First-principles data

## beryllium selenide (#216), under (111)[1-10] shear, all other stress components relaxed
r²SCAN results
volumetric strain at a shear strain of 1.4%: 0.0 %
volumetric strain at a shear strain of 3.5%: 0.0 %
volumetric strain at a shear strain of 7%: 0.0 %
volumetric strain at a shear strain of 10.5%: 0.0 %
volumetric strain at a shear strain of 14%: -0.1 %
volumetric strain at a shear strain of 17.5%: -0.2 %

## beta-gallium oxide, oxygen–tin complex (O_{i}–Sn_{Ga}), charge 0, spin 1/2, on the Ga site with 6 O at a mean 2.00 Å, about C1 symmetry, nucleus: O with 3 Ga at 1.84 to 1.93 Å, 2.15 Å from the atom with the most spin
HSE06 results
remark: this charge is never the stable one
¹⁷O HFC principal value Aii (lowest in magnitude): -26.9 MHz
oxygen-17 hyperfine interaction tensor eigenvalue with the middle absolute value: -27.7 MHz
¹⁷O principal hyperfine coupling constant (largest in magnitude): -116 MHz
A_iso^core(¹⁷O): 24.6 MHz